Simulation summary

r²SCAN gives La2Pd3AgAl4 (space group P-4m2) an unscreened plasma energy of the conduction electrons of 4.32 eV, a smallest principal value of unscreened ħω_p of 3.11 eV, a lowest plasmon frequency of 12.43 eV, a localized surface plasmon resonance quality factor −ε_1/ε_2 at 633 nm of 0.79, a solar energy absorption of an opaque layer of 34 % and a daylight transmittance of a 10 nm film of 37 %.